crystal	space group	case	theory	result
SrAlO3	Pm-3m	+3% shear strain between [110] and [001]	CHGNet 0.3.0 (machine-learned potential)	energy relative to the unstrained cell 1.587 meV/atom; shear stress 1.384 GPa
Ca4AgZn	P4/mmm	-	DFT (PBEsol)	resistivity at 300 K 19 μΩ cm